DFT results

| crystal | system | method | remark | result |
|---|---|---|---|---|
| clean (1-102) facet of α-phase Al2O3 | ordered monolayer of C6H6O (R-OH → RO* + H*, R = phenyl, H* on a surface anion), packing density 4.11 molecules/nm², 2 per supercell | r2SCAN+rVV10 on rev-vdW-DF2 geometries | not checked against measurements | reaction energy per molecule (from the uncoated surface and the gas, negative if favourable) -2.27 eV |
| bare RuO2(110) | ordered monolayer of the amine C18H39N (R-NH2 → RNH2*, R = octadecyl), 5.1 molecules per nm², 2 per cell | r2SCAN+rVV10 on rev-vdW-DF2 geometries | not checked against measurements; r2SCAN+rVV10's magnetism here may be an artefact; without spin, though the layer may be magnetic | reaction energy per molecule (from the uncoated surface and the gas, negative if favourable) -2.84 eV |
| bare rutile SnO2(110) | ordered monolayer of the carboxylic acid C9H18O2 (R-COOH → RCOO* + H*, R = octyl, H* on a surface anion), packing density 4.66 molecules/nm², 2 per supercell | r2SCAN+rVV10 on rev-vdW-DF2 geometries | not checked against measurements; sensitive to the slab's thickness; not every molecule is bonded to the surface; protons moved, so the layer isn't quite the equation's product | reaction energy per molecule (from the uncoated surface and the gas, negative if favourable) -2.65 eV |
| bare Al(111) | ordered monolayer of the thiol C8H18S (R-SH → RS* + ½ H2, R = octyl), 3.63 molecules per nm², 1 per cell | rev-vdW-DF2 | not checked against measurements; a thicker slab binds a little more weakly | reaction energy per molecule (from the uncoated surface and the gas, negative if favourable) -1.86 eV; reaction energy per area (from the uncoated surface and the gas, negative if favourable) -6.7 eV/nm² |
| bare wurtzite ZnO(10-10) | ordered monolayer of the amine C6H7N (R-NH2 → RNH2*, R = phenyl), 3.98 molecules per nm², 2 per cell | r2SCAN+rVV10 on rev-vdW-DF2 geometries | not checked against measurements | reaction energy per molecule (from the uncoated surface and the gas, negative if favourable) -1.69 eV |
| bare TiN(100) surface | ordered monolayer of the sulfonic acid C18H38O3S (R-SO3H → RSO3* + ½ H2, R = octadecyl), packing density 4.48 molecules/nm², 2 per supercell | optB88-vdW on rev-vdW-DF2 geometries | not checked against measurements | reaction energy per molecule (from the uncoated surface and the gas, negative if favourable) -4.94 eV |
| bare Mo(110) | ordered monolayer of the phosphonic acid C11H26NO3P (R-PO(OH)2 → RPO3H* + ½ H2, R = 11-aminoundecyl), 4.09 molecules per nm², 2 per cell | rev-vdW-DF2 | not checked against measurements | reaction energy per molecule (from the uncoated surface and the gas, negative if favourable) -3.68 eV; reaction energy per area (from the uncoated surface and the gas, negative if favourable) -15.1 eV/nm²; work function of the uncoated surface 4.84 eV |
| bare MgO(100) surface | ordered monolayer of the phosphonic acid C12H27O3P (R-PO(OH)2 → RPO3H* + H*, R = dodecyl, H* on a surface anion), packing density 3.79 molecules/nm², 1 per supercell | rev-vdW-DF2 | not checked against measurements | reaction energy per molecule (from the uncoated surface and the gas, negative if favourable) -3.13 eV; reaction energy per area (from the uncoated surface and the gas, negative if favourable) -11.8 eV/nm² |